Calculated properties

Q: What does PBEsol+DMFT give for Hf-site Pb in CrHfCN (P4/mmm) (1 out of 8)?
A: The largest long-lived d-shell local moment in the paramagnetic state is 2.868 Bohr magnetons and the largest instantaneous d-electron local moment is 3.152 Bohr magnetons.

Q: What does PBEsol+DMFT give for Rh8FeCo (Cmmm)?
A: The largest long-lived d-shell local moment in the paramagnetic state is 2.154 Bohr magnetons and the largest instantaneous d-electron local moment is 2.580 Bohr magnetons.

Task: estimate the PBEsol+DMFT result for a neutral interstitial H atom in KCrSeTe (R3m) (supercell of 28 atoms).
Answer: largest long-lived d-shell local moment in the paramagnetic state 3.377 Bohr magnetons and largest instantaneous d-electron local moment 3.569 Bohr magnetons

Q: What does PBEsol+DMFT give for the (111) RuIr3 surface (Pm-3m) (slab thickness = 4.4 Å)?
A: The largest long-lived d-shell local moment in the paramagnetic state is 0.266 Bohr magnetons, the largest instantaneous d-electron local moment is 1.630 Bohr magnetons and the quasiparticle mass enhancement factor m*/mb is 1.092.